Calculated properties

Task: estimate the r2SCAN result for SrOs2Al2B (space group P4/mmm).
Answer: volume 17.1 Å³ per atom

Q: What does r2SCAN+rVV10 give for LiCaN (space group Pnma)?
A: The volume is 14.0 Å³ per atom.

Task: estimate the PBE result for ilmenite-type NiMnO3 (space group R-3).
Answer: bulk modulus 191 GPa

Task: estimate the r2SCAN result for CuAu3 (space group Pmmn).
Answer: shear modulus 22 GPa and Young's modulus 63 GPa

Task: estimate the r2SCAN result for AlB3O6 (space group C2).
Answer: calculated band gap 6.25 eV

Q: What does r2SCAN give for Cd2TeSe (space group I-42d)?
A: The density is 5.60 g/cm³ and the energy above competing phases is 8 meV/atom.

Q: What does r2SCAN give for TiVC2 (space group I4_1/amd)?
A: The shear modulus is 217 GPa and the Young's modulus is 521 GPa.

Q: What does r2SCAN+U give for CoVO4 (space group Cmcm)?
A: The magnetic moment is 0.00 μB per atom.

Task: estimate the PBE result for MgIr2 (space group P63/mmc).
Answer: formation energy -0.28 eV per atom

Task: estimate the r2SCAN+rVV10 result for K2NaBi (space group P6_3/mmc).
Answer: calculated band gap 0.38 eV

Q: What does PBEsol+DMFT at 600 K, paramagnetic give for Li2MnCl4 (space group Imma) (double counting: following, kelvin: 600)?
A: The paramagnet's largest lasting local moment along one axis by DMFT is 4.9 μB.

Task: estimate the r2SCAN result for IrB2 (space group Fm-3m).
Answer: calculated band gap 0.00 eV